{"compound": "CuPtZr4", "space_group": "I422, no. 97", "method": "r²SCAN", "volume [Å³ per atom]": 19.6}
{"compound": "IrO3", "space_group": "R-3c", "system": "(11-20) surface, 9.6 Å film", "method": "vdW-DF2", "density of states within about 0.2 eV of the Fermi level [states/eV per atom]": 0.557}
{"compound": "ordered In0.4Ga0.4Al0.2As", "space_group": "I-4m2, no. 119", "system": "Zn(In) center, site fraction 1/6", "method": "HSE06", "theoretical widest gap near the Fermi level [eV]": 1.052, "theoretical gap between filled and empty levels [eV]": 0.000}
{"compound": "LiH3Se2O6", "space_group": "P1, no. 1", "method": "GW (G₀W₀@r²SCAN)", "theoretical widest gap near the Fermi level [eV]": 7.102, "theoretical gap between filled and empty levels [eV]": 7.102, "expt.": "LiH3Se2O6 (Pc): optical gap = 4.9 eV (single crystal, 298 K, approximate value, optical absorption edge)"}
{"compound": "Al3ZnTi2", "system": "slab cut parallel to the (100) plane, thickness ≈ 8 Å, indices referred to the ordered cell, Sn substituted for the outermost Al", "method": "TM", "work function [eV]": 4.44}
{"compound": "SnVS4", "space_group": "C2/m, no. 12", "system": "ultrathin sheet, number of layers: 2", "method": "HSE06+D3(BJ)", "remark": "doubtful: the cells may be in different spin or electronic states, so their differences needn't come from the stated change", "largest spin moment on one atom [μB]": 1.118}
{"compound": "Mo5WTa6", "space_group": "Immm, no. 71", "system": "(001) facet, film thickness 20.3 Å", "method": "HSE06", "density of states within about 0.2 eV of the Fermi level [states/eV per atom]": 0.602}
{"compound": "LaK3F6", "space_group": "C2/m, no. 12", "system": "Gd(La) center, site fraction 1/4", "method": "HSE06", "theoretical widest gap near the Fermi level [eV]": 7.916, "theoretical gap between filled and empty levels [eV]": 7.916, "net spin moment of the cell [μB]": 7, "largest spin moment on one atom [μB]": 6.916}
{"compound": "ordered In0.25Al0.75As0.5Sb0.5", "space_group": "P-4m2, no. 115", "system": "As(Al)[0] center (next to 2 As and 2 Sb), 32 atoms/cell", "method": "DD-r²SCANH", "theoretical widest gap near the Fermi level [eV]": 0.443, "theoretical gap between filled and empty levels [eV]": 0.443}
{"compound": "PdBaI4O12", "space_group": "P1, no. 1", "system": "Sn(I) center (site 3 of 4), with 25% tin", "method": "PBEsol", "remark": "doubtful", "change in volume per atom [%]": -5.579}
{"compound": "ordered HgGeP1.5As0.5", "space_group": "C2, no. 5", "system": "Se(P) center (site 2 of 2), site fraction 1/12", "method": "PBEsol+D3", "theoretical gap between filled and empty levels [eV]": 0.000}
{"compound": "Cu8Ni4InSn3", "space_group": "I4mm", "method": "HISS", "density of states within about 0.4 eV of the Fermi level [states/eV per atom]": 0.300}